compound  symmetry  system  theory  remark  result
ZnHgCd4Te6  Cm  neutral cadmium-site vacancy (site 4 of 4), relative to the pure elements, supercell of 36 atoms  DFT-PBEsol  -  E_form 2.23 eV
CoBaSi2  -  (100) surface slab, about 10 Å thick, orientation given in the ordered crystal's axes, with lanthanum in place of the outermost barium  AM05  -  work function 3.33 eV
Ge2As2Te5  P-3m1  substitutional palladium on the germanium site, 1 out of 8  SCAN+rVV10  -  calculated energy separation between the highest filled and lowest empty states 0.000 eV
Sc6Rh5Ge  Immm  -  DFT (r2SCAN)  -  volume per atom 16.9 Å³ per atom
Bi6TeO12  R-3  substitutional sulfur on the oxygen site (next to 1 Te), 1 out of 24  hybrid DFT (HSE06)  -  calculated maximum gap around the Fermi energy 3.307 eV; calculated energy separation between the highest filled and lowest empty states 3.307 eV
Ti2WNbC4  R-3m  neutral tungsten-site vacancy, relative to the pure elements, supercell of 32 atoms  DFT-PBEsol  -  E_form 4.21 eV
InMn5Ti3  Imm2  -  DFT-PBEsol  -  heat of formation -0.09 eV atom⁻¹
Fe3Ge  Fm-3m  Ag substituting for Fe (next to 4 Fe and 4 Ge), 16.7% Ag  DFT-PBEsol  -  average of the 8 shortest interatomic distances from the doping site 2.629 angstrom; atomic volume change ΔΩ/Ω_0 9.171 %
Ti2CO  I41/amd  -  vdW-DF2  -  calculated bandgap 0.00 eV
YSc5InN7  Cm  C substituting for N (site 3 of 7), 1 in 28  DFT-PBEsol  doubtful  net μ_spin per cell 0.346 μ_B; maximum local spin moment 0.085 μ_B
Sn2TiZr2Se10  P3m1  neutral antisite zirconium on the tin sublattice (site 1 of 2), cell size N_atoms = 45  HSE06+D3(BJ)  -  calculated maximum gap around the Fermi energy 0.496 eV; calculated energy separation between the highest filled and lowest empty states 0.496 eV
MnPt2Cu6  C2/m  -  DFT (r2SCAN)  not the ground state  minimum nearest-neighbour distance 2.504 angstrom
TaTiSb  I4/mmm  -  r²SCAN+SOC  -  density of states within about 0.4 eV of the Fermi energy 0.584 states/eV per atom
Cs3PdH5  P4/mbm  neutral H vacancy (1-fold site), 36-atom cell  hybrid DFT (HSE06)  -  calculated maximum gap around the Fermi energy 1.591 eV; calculated energy separation between the highest filled and lowest empty states 1.591 eV; net μ_spin per cell 1 μ_B; maximum local spin moment 0.199 μ_B
Ni4LaGe2  I4/mcm  substitutional gadolinium on the lanthanum site, 1 out of 4  DFT-PBEsol  -  a-axis length 7.331 angstrom; lattice parameter c 7.427 angstrom; average of the 8 shortest interatomic distances from the doping site 2.888 angstrom; atomic volume change ΔΩ/Ω_0 -0.830 %
Al2In3As2Sb3  Cm  substitutional zinc on the aluminum site (site 2 of 2), 1 out of 6  DFT (LDA)  doubtful: it includes the strain energy of another functional's geometry  energy of substitution 0.43 eV
NbZrHf2N4 (11-20) surface  R-3m  film 4.7 angstroms in thickness  hybrid DFT (HSE06)  -  work function 3.42 eV
NiPt2Hf  P4/mmm  -  PBEsol+DMFT  -  largest persistent d-electron local moment in the paramagnet 0.032 μ_B; maximum short-time (τ = 0) d-shell moment 1.006 μ_B
Al7Cu  P4/mmm  neutral antisite copper on the aluminum sublattice (site 3 of 4), cell size N_atoms = 32  hybrid DFT (HSE06)  -  density of states within about 0.4 eV of the Fermi energy 0.321 states/eV per atom
MnCoS3 (010) surface  P21/m  film 8.2 angstroms in thickness  hybrid DFT (HSE06)  doubtful: it includes the strain energy of another functional's geometry  surface energy γ 1.08 J/m²
TaCu3S3Te  R3m  neutral tantalum interstitial, relative to the pure elements, supercell of 32 atoms  SevenNet-l3i5 (machine-learned potential)  -  E_form 1.37 eV
Fe4Pt5  I4/mmm  -  DFT-PBEsol  -  net magnetic moment μ 1.41 μB/atom
CuPt4Fe3  P4/mmm  substitutional chromium on the iron site (site 1 of 2), 8.33% Cr-doped  DFT (r2SCAN)  -  density of states within about 0.4 eV of the Fermi energy 0.619 states/eV per atom; spin polarization near the Fermi level -38.62 %; net μ_spin per cell 43.87 μ_B; maximum local spin moment 3.364 μ_B
FeMnSi2 (100) surface  P21  film 4.4 angstroms in thickness  DFT (r2SCAN)  doubtful: it includes the strain energy of another functional's geometry  surface energy γ 1.77 J/m²
InPtCoHf  R3m  substitutional mercury on the indium site, 1 out of 8  SevenNet-l3i5 (machine-learned potential)  -  energy of substitution 0.63 eV
Mo8W2Nb  C2/m  neutral antisite niobium on the tungsten sublattice, cell size N_atoms = 33  hybrid DFT (HSE06)  -  density of states within about 0.4 eV of the Fermi energy 0.393 states/eV per atom
Al4Cu5Ni  P3m1  substitutional indium on the aluminum site (site 2 of 4), 25% In-doped  vdW-DF-C09  doubtful  net μ_spin per cell 0.195 μ_B; maximum local spin moment 0.191 μ_B
Fe2CoB2  P4/mbm  (101) surface, 6.3 Å film  BEEF-vdW  -  calculated bandgap 0.00 eV
Al9CuMoW  P312  neutral antisite molybdenum on the aluminum sublattice (site 2 of 4), relative to the pure elements, supercell of 36 atoms  SOGGA11  doubtful: it includes the strain energy of another functional's geometry  E_form -0.24 eV
ordered Ge1.5Si5.5C  P1  neutral silicon-site vacancy (site 6 of 11), relative to the pure elements, supercell of 32 atoms  SevenNet-0 (machine-learned potential)  -  E_form 0.73 eV
UNI  P4/nmm  -  DFT (LDA)  doubtful  density of states within about 0.2 eV of the Fermi energy 1.915 states/eV per atom; spin polarization near the Fermi level 99.85 %
GaInCuAgSe4  I-4  substitutional lead on the copper site, 1 out of 4  PBEsol+D3(BJ)  doubtful: it includes the strain energy of another functional's geometry  energy of substitution 0.91 eV